Simulation summary

Task: estimate the EV93 result for the (010) surface of Cl3KMn [P21/m] (7.8 Å thick layer) (remark: not the ground state).
Answer: largest spin moment on one atom 4.472 μB

Task: estimate the DFT-LDA result for a two-dimensional structure of I6InRu [C2] (layer count 1).
Answer: largest spin moment on one atom 0.693 μB

Q: What does HISS give for the (110) surface of GaMg2MnN4 [Pmn21] (8.5 Å thick layer)?
A: The largest spin moment on one atom is 1.976 μB.

Task: estimate the SCAN+rVV10 result for a neutral I vacancy (5-fold site) in α-Cs2CdI4 [P21/m] (28-atom cell).
Answer: largest spin moment on one atom 0.228 μB

Q: What does DFT (PBEsol) give for F4MgMn [C2/c]?
A: The largest spin moment on one atom is 4.358 μB.

Task: estimate the DFT-LDA result for the (010) surface of SrVO3 [P21/m] (4.0 Å film).
Answer: largest spin moment on one atom 0.934 μB

Task: estimate the r2SCAN meta-GGA result for Pr2O2S [P-3m1].
Answer: largest spin moment on one atom 1.847 μB

Task: estimate the TASK result for CaMnSe3Sr [Cmcm] (remark: not the ground state).
Answer: largest spin moment on one atom 4.373 μB